Computed values

| Crystal | Space group | System | Method | Remark | Surface energy γ [J/m²] |
|---|---|---|---|---|---|
| RbSn3 | P6_3/mmc, No. 194 | (0001)-oriented surface, 10.7 Å film | vdW-DF-cx | doubtful: it includes the strain energy of another functional's geometry | 0.34 |
| Ta2Mo | Fmmm | (001) surface, 20.4 Å film | SCAN | doubtful: it includes the strain energy of another functional's geometry | 2.58 |
| TiSi | Cmmm | (100) surface, 5.4 Å film | PET-OMAD-S (machine-learned potential) | - | 1.73 |
| Ir2AlSi2 | P-3m1, No. 164 | (10-10)-oriented surface, 10.7 Å film | PET-OMat-S (machine-learned potential) | - | 1.65 |